Simulation summary

compound & space group & system & theory & site-projected magnetic moment of the outermost Ru atoms [μ_B] \\
\hline
Ba$_{2}$CaO$_{6}$Ru(110) & Fm$\bar{3}$m & top layer 2 O, then Ba$_{2}$CaRuO$_{2}$ & r²SCAN & 0.65 \\